Te2O3F2 (space group P-1), nanosheet, 2 monolayers by HISS+SOC -> calculated band gap E_g 5.43 eV
Ag4Zn3 (space group I4/mmm), (100)-oriented surface, 4.6 Å thick layer by HSE06 (remark: doubtful) -> DOS near E_F (about ±0.2 eV) 0.342 states/eV per atom